Computed values

Q: What does r²SCAN+rVV10 give for a surface O atom (bonded to 2 Hf, and to Hf of the adsorbate; 0.2 Å below the adsorbate-free surface's top heavy atom) beside the adsorbed product of the step O-H* + HfCl4 → O-HfCl3* + HCl on hydroxylated (001) face of monoclinic-phase HfO₂ bearing 7.6 bridging OH groups per square nanometer (at a coverage of 0.95/nm²) (remark: the product may have lower forms)?
A: The shortest O–Hf bond length is 2.03 Å, the longest O-Hf bond distance is 2.13 Å and the O(surface)-Hf(adsorbate) bond distance is 2.11 Å.